DFT results

## HfO2 (Pca21), La on Hf's site next to interstitial H, charge +1, spin 1/2, about C1 symmetry, nucleus: Hf with 7 O at 2.02 to 2.24 Å, 2.11 Å from the atom with the most spin
DFT-HSE06 results
remark: a lower, rearranged state exists; the electron may be partly the host's own
net spin within the atom's Voronoi cell: -0.012 electrons
integrated s spin density inside the atomic PAW sphere: -0.001 electrons
d contribution to the site's PAW-sphere spin magnetisation: -0.011 electrons

## Int-1 on the aqueous F⁻ pathway breaking the Ge-O bond of the cluster Ge(OGeH3)2(OH)-OGeH3 (model of GeO2), 3 further explicit waters, etchant at 1 mol/L, associative path; at this point: adduct
B3LYP-D4/C-PCM results
interatomic distance r(Ge-O) for the bond to the departing group: 1.805 Å
new Ge–F bond length: 1.924 Å
angle subtended at the central atom by the added group and the leaving group: 89 °

## InGaZnO4 in a low-density amorphous state at 5.24 g/cm³, O atom (neighbours Ga at 1.92 Å (which has 3 O), Zn at 1.93 Å (3 O), Zn at 1.94 Å (4 O), Zn at 2.08 Å (4 O); 2.83 Å from the defect) at an O vacancy (charge 0; the missing O was bonded to 2 Ga and 1 Zn; nearest metals Ga at 1.5 Å, Ga at 1.6 Å, Zn at 1.9 Å, Zn at 3.1 Å and Ga at 3.7 Å), 1 eV broadening, energies calibrated against the measured ZnO peak
r2SCAN with half a core hole results
remark: such values missed their lab check; a learned potential made the glass
O K-edge absorption threshold (taken at a cross-section of 0.25 Mb): 532.29 eV
centroid energy of the O K-edge absorption spectrum between 528 and 548 eV: 539.16 eV
E_peak (O K-edge XAS, peak 1 of 4): 534.5 eV
O K-edge XAS peak position (peak 2 of 4): 536.8 eV
energy position of peak 3 of 4 in the O K-edge absorption spectrum: 539.9 eV
E_peak (O K-edge XAS, peak 4 of 4): 545.0 eV

## AsH3(ads) on clean Cu(100), not dissociated, surface concentration 0.99E14 cm-2
r2SCAN+rVV10 results
slab deformation energy: 0.03 eV
adsorbate deformation energy: 0.04 eV
interaction energy of the deformed adsorbate and surface: -0.89 eV
E_ads,nl (nonlocal dispersion part of the adsorption energy): -0.22 eV
change in vibrational zero-point energy (ZPE) due to adsorption: 0.04 eV
highest-frequency harmonic mode of the adsorbate: 2199 cm⁻¹

## trigonal tantalum hemicarbide (P-3m1), substitutional tin on the carbon site, rich limits from the elemental reference phases or the onset of spontaneous vacancy formation, neglecting secondary compound phases
RPBE on r2SCAN geometries results
remark: not checked against measurements
Sn impurity formation energy in the Ta-rich limit, referenced to bulk Sn: 7.25 eV
Sn impurity formation energy in the C-rich limit, referenced to bulk Sn: 9.23 eV

## OH-terminated α-cristobalite SiO2(101) (4.9 single silanols/nm²), etch step H(g) → H (on its neighbour O), with none of the surface's bonds parted, though O-Si is stretched to 2.3 Å (the first reaction of H• near the Si-O back bond of (*O)2(*S)SiF; S in place of one of the site's O neighbours), 1.63 nm^2 surface supercell
HSE06-D3(BJ)//r2SCAN+rVV10 results
remark: this method missed its lab check on barriers; another bond may react more easily; semilocal DFT tends to lower or remove radicals' barriers
intrinsic activation energy (relative to the adsorbed reactant): 1.63 eV
energy of the transition state relative to the isolated reactants: 1.60 eV
E_a,rev: 0.78 eV
overall activation energy, taken as the largest climb from any state to a later one: 1.63 eV

## cubic niobium monocarbide (Fm-3m), substitutional sodium on the niobium site, rich limits from the elemental reference phases or the onset of spontaneous vacancy formation, neglecting secondary compound phases
DFT-r2SCAN results
remark: not checked against measurements
Na impurity formation energy in the Nb-rich limit, referenced to bulk Na: 2.17 eV
Na impurity formation energy in the C-rich limit, referenced to bulk Na: 2.11 eV

## outdiffusion of atomic oxygen at the aluminum/ruthenium-terminated RuAl(110) surface, most weakly bound atom of a 10.5 atoms/nm² O adlayer (8 per cell), the rest remaining adsorbed, from its most stable site at a depth of 2.15–4.3 Å to its most stable subsurface site within 2.15 Å of the surface
rev-vdW-DF2 results
remark: not checked against measurements
overall energy barrier without zero-point correction: 0.86 eV
zero-point energy correction to the barrier: -0.02 eV
attempt frequency at 300 °C: 5.8e+12 s⁻¹